Simulation summary

crystal; system; method; remark; result
α-cristobalite SiO2(101) with 4.9 single silanols per nm²; reaction O-H* + HfBr4 → O-HfBr3* + HBr (first ligand exchange), 1.63 nm² cell; RPBE//r2SCAN+rVV10; not checked against measurements; "adsorption energy before reaction (negative if bound) 0.37 eV; ΔE_rxn from the separated reactants to the separated products 0.20 eV; overall reaction energy at the best site found, separated reactants to separated products 0.23 eV; reaction energy ΔE, separated reactants → adsorbed products (before desorption) 0.19 eV; E_des of the gaseous product 0.01 eV"
clean Si(001)-2x1 with its in-plane lattice constant changed by −1.5%; reaction PH3(g) → PH2* + H* (dissociative adsorption) at the two atoms of one dimer (bare Si and bare Si), surface cell area 2.29 nm²; HSE06-D3(BJ)//r2SCAN+rVV10; not checked against measurements; "adsorption energy before reaction (negative if bound) -1.45 eV; reaction energy relative to the separated reactants -2.40 eV"